First-principles data

BEEF-vdW on rev-vdW-DF2 geometries gives an ordered monolayer of the alcohol C18H38O (R-OH → RO* + H*, R = octadecyl, H* on a surface anion) on bare rutile GeO2(110) (remark: not checked against measurements; sensitive to the slab's thickness; a small difference, which magnifies errors; at one density or more, protons moved, so the layer isn't quite the equation's product) a reaction energy per additional molecule as coverage goes from 2.80 to 3.74 nm⁻² (negative if favourable) of -2.3 eV and a reaction energy per additional molecule as coverage goes from 3.74 to 4.20 nm⁻² (negative if favourable) of 1.7 eV.